Calculated properties

(100)-oriented CuRhScSi2 surface (I-4m2, tetragonal), 5.7 Å thick
functional: PET-OMAD-S (machine-learned potential)
surface energy per unit area: 1.85 J/m2

(100)-oriented CuNpOP surface (P4/nmm, tetragonal), 3.7 Å thick
functional: r²SCAN+SOC
remark: doubtful: it includes the strain energy of another functional's geometry
surface energy per unit area: 0.94 J/m2

Ba6HfO14Zr3 (Amm2, orthorhombic)
functional: MACE-MPA-0 (machine-learned potential)
heat of formation: -3.30 eV atom⁻¹

(100)-oriented Co2RuTa surface (I4/mmm, tetragonal), 5.5 Å thick
functional: r2SCAN
E_vac − EF: 4.57 eV